EuHfS₃ (100) surface in Pnma, thickness t = 14.1 Å by DFT-HSE06 (remark: doubtful) => calculated band gap 1.13 eV
Pd10ZnAg in C2/m by HISS => calculated band gap 0.00 eV
RbTlS in P3m1 by DFT-HSE06 => calculated band gap 2.14 eV
Cu8TiPt2 in Cm by DFT-PBEsol => calculated band gap 0.00 eV
CMgTi₂ in R3m by v2-sregTM => calculated band gap 0.00 eV
Cd₃S₃Te₂Zn₂ (010) surface in Cm, thickness t = 4.2 Å by HISS => calculated band gap 3.52 eV
Sc2Ta3C4 in C2/m by DFT-r2SCAN => calculated band gap 0.00 eV
L12 FePd₃ (311) surface, thickness t = 6.9 Å by DFT-r2SCAN => calculated band gap 0.00 eV [observed: bulk FePd3 (Pm-3m): band gap 0 eV (a metal, no gap)]